According to TASK, a N_3≡P configuration, P substituting for the dangling-bond Si, near the interface of Si3N4 on the polar Al0.25Ga0.75N faces (Al0.25Ga0.75N(000-1)/a-Si3N4, N face, interface 2, distance 5.1 Å into a-Si3N4) (remark: one site in one model; the same calculation in HSE06 missed its lab check) has a thermodynamic charge transition level ε(0/-1) referenced to the Al0.25Ga0.75N valence band maximum of 3.02 eV and a thermodynamic charge transition level ε(-1/-2) referenced to the Al0.25Ga0.75N valence band maximum of 3.48 eV.